{"compound": "Y2Ni3Ir (01-15)", "space_group": "R-3m", "system": "nonmagnetic calculation", "method": "PBEsol", "surface formation energy [J/m^2]": 1.86}
{"compound": "In5Bi3 (103)", "space_group": "I4/mcm", "method": "r²SCAN+rVV10", "surface formation energy [J/m^2]": 0.50}
{"compound": "Ba2CuO2Cl (10-14)", "space_group": "R-3m", "method": "r2SCAN", "surface formation energy [J/m^2]": 0.42}
{"compound": "TlTeF5", "space_group": "Pnma", "system": "(011) surface", "method": "r²SCAN+rVV10", "surface formation energy [J/m^2]": 0.28}
{"compound": "RuIn3", "space_group": "P42/mnm", "system": "(101) surface", "method": "r2SCAN", "remark": "may be polar", "surface formation energy [J/m^2]": 1.23}
{"compound": "La3Ge2Cl (010)", "space_group": "Immm", "method": "r2SCAN", "surface formation energy [J/m^2]": 0.65}
{"compound": "strontium metavanadate (001)", "space_group": "Pnma", "method": "r2SCAN", "surface formation energy [J/m^2]": 0.54}
{"compound": "Tc4FeAl5 (105)", "space_group": "Pmmm", "method": "r2SCAN", "surface formation energy [J/m^2]": 1.91}